Crystal & System & Method & d$_{min}$(O-Mo) [Å] & Bader charge of the O solute [e] & V$_{Voronoi}$(O solute) [Å³] \\
\hline
interstitial O at the asymmetric 48.9° Σ51 (1 $\bar{4}$ 0)/($\bar{1}$0 $\bar{2}$ 7) grain boundary in bcc Mo & stability rank 2 (of 121 sites, from the most stable down) by ML interatomic potential, 0.81 solute atoms per nm² of area & r2SCAN & 2.06 & -1.23 & 12.1 \\